DFT results

Q: What does r2SCAN+rVV10 give for H10 N3 O2 P1 S1 (space group P-1)?
A: The formation energy is -0.8 eV atom⁻¹.